DFT results

compound; space group; functional; remark; bulk over shear modulus; longitudinal sound speed [km/s]; transverse sound speed [km/s]; mean sound speed [km/s]; Debye temperature [K]; minimum lattice thermal conductivity [W/(m K)]
BaGeS3; P21/c; r2SCAN+rVV10; -; 1.94; 3.72; 2.06; 2.29; 229; 0.49
La6As3P2Se; C2/m; r2SCAN+rVV10; metallic, and in good metals electrons carry most of the heat; 1.66; 4.84; 2.80; 3.11; 303; 0.62
Zr3Ni2In3; P-62m; r²SCAN; metallic, and in good metals electrons carry most of the heat; 2.15; 4.92; 2.64; 2.94; 328; 0.79
Mn2CrVTe6; R3; r2SCAN+rVV10; metallic, and in good metals electrons carry most of the heat; 2.15; 3.85; 2.06; 2.30; 233; 0.51
Sc2HfRh4Zn; R-3m; r²SCAN; metallic, and in good metals electrons carry most of the heat; 2.52; 5.15; 2.63; 2.94; 349; 0.92
Sc4AsTeSe2; P2/m; r²SCAN; metallic, and in good metals electrons carry most of the heat; 1.67; 5.30; 3.06; 3.40; 362; 0.82
Mg5PtAu4; P4/mmm; r²SCAN; metallic, and in good metals electrons carry most of the heat; 3.50; 3.57; 1.62; 1.83; 211; 0.57
Y6Mg23Ge; Fm-3m; r²SCAN; metallic, and in good metals electrons carry most of the heat; 1.82; 5.38; 3.03; 3.37; 346; 0.76
Sr2CaF6; Immm; r²SCAN; -; 2.14; 5.66; 3.04; 3.39; 407; 1.1
Sr4NiSb3O12; Im-3m; r2SCAN+U; metallic, and in good metals electrons carry most of the heat; 1.74; 6.56; 3.75; 4.16; 524; 1.4
MgGaAlTe3Se; P1; r2SCAN+rVV10; -; 1.86; 3.56; 1.99; 2.22; 212; 0.43
Y3Zn7Ga4; C2/m; r²SCAN; metallic, and in good metals electrons carry most of the heat; 1.50; 4.92; 2.92; 3.23; 369; 0.88
Fe2GaAl; P4/mmm; r²SCAN; metallic, and in good metals electrons carry most of the heat; 1.74; 6.09; 3.47; 3.86; 491; 1.3
Sr2Mo2N5; Pmm2; r²SCAN; metallic, and in good metals electrons carry most of the heat; 2.11; 5.47; 2.95; 3.29; 394; 1.0
LaMn2GeN; Cmcm; r²SCAN; -; 1.44; 5.26; 3.16; 3.49; 407; 0.99
MgZnCo4S8; F-43m; r²SCAN; -; 2.10; 6.53; 3.53; 3.93; 463; 1.2